* BeZn₄SeTe₄ [Imm2, #44]: r2SCAN lattice parameter a 4.196 Å, lattice constant b 4.196 Å, c-axis length 29.70 Å, crystal density 5.460 g/cm3, nearest-neighbor distance averaged over all atoms 2.545 Å, distance from zinc to the closest atom in its first coordination shell 2.495 Å
* magnesium aluminate spinel, +2.4% uniaxial strain along [111]: r2SCAN lowest zone-center optical phonon frequency (negative if imaginary) 256.0 cm-1, direction-averaged optical dielectric constant 2.915, orientationally averaged refractive index in the long-wavelength limit 1.707, birefringence (ne − no) 0.013 [experiment: unstrained MgAl2O4 (Fd-3m): electronic permittivity 3 (from n squared); unstrained MgAl2O4 (spinel, Fd-3m): refractive index 1.719 (ceramic, at 546 nm)]
* Ta₃Cr [P4/mmm, #123]: HSE06 cell volume per atom 16.5 Å³/atom
* Zr2GaC [P63/mmc]: HSE06 E_form -0.88 eV per atom
* TiMo₂Sb [P4₂/mmc, #131]: r2SCAN electronic DOS in a window of about ±0.2 eV centered on the Fermi energy 0.509 states/eV per atom
* Cu₂Rh₃Al₅ [P4/mmm, #123]: PBEsol (remark: without LO-TO splitting) top zone-centre optical mode 384 cm-1
* IrPdIn [C2/m, #12]: r2SCAN EPC constant λ 0.384, electron mean free path at 300 K 4.809 nm
* MnCu₂Ga [Fm-3m, #225]: HSE06 E_form -0.17 eV per atom
* Sr₂PtZn₃ [R-3m, #166]: r2SCAN ρ × λ parallel to the c axis 13.49 10⁻¹⁶ Ω m²
* α-beryllium oxide, +2% uniaxial strain along [1-100]: G0W0+BSE binding energy of the first direct exciton 0.684 eV, spectral position of the lowest-energy bright exciton 10.35 eV, refractive index at 589 nm including excitonic effects 1.734 [experiment: unstrained BeO (hexagonal, P63mc): refractive index 1.72 (at 589 nm); unstrained BeO (wurtzite, P63mc): exciton binding energy 175 meV]
* Co₂TiSi₂ [I4/mmm, #139]: r2SCAN ρ × λ parallel to the c axis 7.781 10⁻¹⁶ Ω m²
* CsKO [R3m, #160]: PBEsol (remark: doubtful) direction-averaged optical dielectric constant 4.176, orientationally averaged refractive index in the long-wavelength limit 2.043
* Nb₃Ru₄Ag [I4/mmm, #139]: HSE06 calculated band gap 0.00 eV
* Zr₂Tl [I4/mmm, #139]: HISS calculated band gap 0.00 eV
* wurtzite aluminum nitride [P6₃mc, #186], -2.4% biaxial strain in the (11-20) plane: DD-r2SCANH calculated lowest direct bandgap 6.740 eV [experiment: unstrained AlN (P63mc): band gap 6.0 eV (direct)]
* Ca₃Hg₂P₄ [C2/m, #12]: r2SCAN crystal density 5.354 g/cm3, nearest-neighbor distance averaged over all atoms 2.629 Å, lattice parameter a 15.45 Å, lattice constant b 4.260 Å, c-axis length 6.605 Å, angle between the a and c axes of the conventional cell 113.0 degrees